YInCl2, sheet, two layers, turned 180°, Cl over Y / rSCAN (remark: doubtful) / work function φ 4.65 eV
Cr2S2Se, sheet, two layers, parallel, S over Cr / PBE+D3(BJ) / work function φ 5.03 eV
SnSTe, ultrathin sheet, double layer, interlayer rotation 180°, Te at the S top site / optB86b-vdW (remark: doubtful) / work function φ 5.65 eV
TiSSe, sheet, two layers, parallel, S over Ti / LDA (remark: doubtful) / work function φ 5.70 eV